{"compound": "yttrium gallium telluride Y₃Ga₂Te₂", "space_group": "No. 187", "method": "r²SCAN+rVV10", "mass per unit volume [g/cc]": 6.11, "ΔE vs. competing phases [meV per atom]": 48, "cohesive energy [eV atom⁻¹]": 4.70, "density of states at the Fermi level [per eV per atom]": 0.42}
{"compound": "Zn₂Mn₃Cr₄SbS₈", "space_group": "No. 157", "method": "r2SCAN meta-GGA", "mass per unit volume [g/cc]": 4.71, "ΔE vs. competing phases [meV per atom]": 186, "cohesive energy [eV atom⁻¹]": 3.65, "density of states at the Fermi level [per eV per atom]": 0.29}
{"compound": "BeGeN₂", "space_group": "No. 156", "method": "r²SCAN+rVV10", "mass per unit volume [g/cc]": 5.36, "ΔE vs. competing phases [meV per atom]": 351, "cohesive energy [eV atom⁻¹]": 4.84}
{"compound": "zirconium zinc oxide Zr₄Zn₂O", "space_group": "No. 12", "method": "r2SCAN meta-GGA", "mass per unit volume [g/cc]": 6.92, "ΔE vs. competing phases [meV per atom]": 26, "cohesive energy [eV atom⁻¹]": 5.10, "density of states at the Fermi level [per eV per atom]": 0.87}
{"compound": "vanadium gallium carbide V₄Ga₂C", "space_group": "No. 227", "method": "r2SCAN meta-GGA", "mass per unit volume [g/cc]": 6.86, "ΔE vs. competing phases [meV per atom]": 94, "cohesive energy [eV atom⁻¹]": 4.92, "density of states at the Fermi level [per eV per atom]": 0.30}
{"compound": "Ca-Ir-Be compound CaIr₂Be₃", "space_group": "No. 191", "method": "DFT (PBEsol)", "mass per unit volume [g/cc]": 9.17, "ΔE vs. competing phases [meV per atom]": 139, "density of states at the Fermi level [per eV per atom]": 0.56}
{"compound": "calcium zinc hafnium oxide CaZnHf₂O₆", "space_group": "No. 148", "method": "r2SCAN meta-GGA", "mass per unit volume [g/cc]": 7.43, "ΔE vs. competing phases [meV per atom]": 91, "cohesive energy [eV atom⁻¹]": 6.54}
{"compound": "TlInTeO₆", "space_group": "No. 150", "method": "r2SCAN meta-GGA", "mass per unit volume [g/cc]": 7.75, "ΔE vs. competing phases [meV per atom]": -8, "cohesive energy [eV atom⁻¹]": 3.92}
{"compound": "Hf2OsZn", "space_group": "P21/m", "method": "r2SCAN meta-GGA", "mass per unit volume [g/cc]": 14.14, "ΔE vs. competing phases [meV per atom]": 120, "cohesive energy [eV atom⁻¹]": 5.98, "density of states at the Fermi level [per eV per atom]": 0.68}
{"compound": "zirconium tungsten gallium carbide Zr₃W₂GaC₄", "space_group": "No. 194", "method": "r2SCAN meta-GGA", "mass per unit volume [g/cc]": 9.65, "ΔE vs. competing phases [meV per atom]": 75, "cohesive energy [eV atom⁻¹]": 7.21, "density of states at the Fermi level [per eV per atom]": 0.35}
{"compound": "Hf-Ti-In compound HfTi₂In", "space_group": "No. 123", "method": "r2SCAN meta-GGA", "mass per unit volume [g/cc]": 8.32, "ΔE vs. competing phases [meV per atom]": 14, "cohesive energy [eV atom⁻¹]": 4.71, "density of states at the Fermi level [per eV per atom]": 0.77}
{"compound": "BaCuAlSi₂S₇", "space_group": "No. 144", "method": "r2SCAN meta-GGA", "mass per unit volume [g/cc]": 3.20, "cohesive energy [eV atom⁻¹]": 4.43}